Compound; Space group; System; Functional; Remark; Result
rhombohedral SrPtCuZn; R3m; neutral strontium self-interstitial (Sr_i), 32-atom cell, from the pure elements; DFT-PBEsol; -; E_form 1.63 eV
monoclinic Au4In3Sn3Sb2; Cm; neutral antimony monovacancy (V_Sb) (site 2 of 2), 36-atom cell, from the pure elements; DFT-HSE06; doubtful: it includes the strain energy of another functional's geometry; E_form -0.31 eV
NiBi2F8; -; Hf substituting for Bi in a sheet, 1 in 6; DFT-r2SCAN; not the ground state; "a-axis length 3.508 Å; b lattice parameter 19.02 Å; thickness t measured between outermost atomic centres 2.747 Å; average of the 8 shortest interatomic distances from the doping site 2.117 Å; relative change in area per atom -0.996 %"
rhombohedral La5Y3Sb8; R-3m; hafnium substitutional on yttrium (Hf_Y), 1 in 6; optB88-vdW; -; computed occupied-unoccupied gap 0.000 eV
monoclinic HfZr2N; C2/m; -; DFT-HSE06; -; average DOS within approximately ±0.4 eV of the Fermi level 0.376 states/eV per atom
NaTePO5; P-1; S substituting for O (site 5 of 5), 1 in 20; DFT-HSE06; -; "a-axis length 5.889 Å; b lattice parameter 6.744 Å; c-axis lattice parameter 6.983 Å; average distance from the dopant site to its nearest neighbor 2.025 Å; ΔV_atom/V_atom 5.281 %"
cubic Ca3Ir4Ge4; I-43m; -; DFT-r2SCAN; -; average DOS within approximately ±0.4 eV of the Fermi level 0.404 states/eV per atom
Sc3CP; Cmcm; (110) surface, 13.3 Å film; AM05; doubtful: it includes the strain energy of another functional's geometry; specific surface energy 1.92 J m-2
monoclinic MnAgIn2Se3S; Cm; -; DFT-HSE06; -; computed energy gap 0.00 eV
trigonal Sc3Ir3BGe2; P31m; neutral germanium-on-iridium antisite (Ge_Ir), 27-atom cell, from the pure elements; MACE-MPA-0 (machine-learned potential); -; E_form 1.51 eV
monoclinic Y6AsSb5; C2/m; neutral antimony monovacancy (V_Sb) (site 1 of 3), 36-atom cell, from the pure elements; MACE-MPA-0 (machine-learned potential); -; E_form 2.70 eV
monoclinic Ta6MoC7; C2/m; hafnium substitutional on tantalum (Hf_Ta) (site 1 of 3), 1 in 18; TM; doubtful: it includes the strain energy of another functional's geometry; ΔE_sub -0.90 eV
rhombohedral SrCa2Zn2Ga2; R-3m; -; DFT (LDA); -; average DOS within approximately ±0.2 eV of the Fermi level 0.349 states/eV per atom
Y2HfZrN4; P2/m; neutral Hf-on-Zr antisite, 64-atom cell, from the pure elements; DFT-HSE06; doubtful: it includes the strain energy of another functional's geometry; E_form 0.03 eV
monoclinic Sn4PtS9Se; Cm; two-dimensional crystal, 2 layers; r²SCAN+D3(BJ); -; "avg. NN distance r_NN 2.510 Å; thickness t measured between outermost atomic centres 8.949 Å; average spacing between neighboring layers 5.910 Å"
MgSc3Pd12; P4/mmm; neutral Mg-on-Pd antisite (site 1 of 5), 32-atom cell; DFT-r2SCAN; -; "average outward relaxation of the first-neighbor shell around the defect -0.027 Å; largest displacement of a host atom 0.054 Å"